the reaction Mo(N(CH3)2)2* + H* → Mo(N(CH3)2)* + HN(CH3)2* on Mo/N-terminated β-Mo2N(001) by rev-vdW-DF2 (remark: the saddle is only one stage's, and another may be higher; DFT didn't follow the whole path) -> Mo-N distance in the transition state (breaking bond) 2.67 Å, N-H distance in the transition state (forming bond) 1.04 Å, magnitude of the transition state's imaginary frequency (rigid slab) 91 cm-1, net Bader charge on the adsorbate in the transition state -0.10 e, zero-point correction to the forward barrier 0.16 eV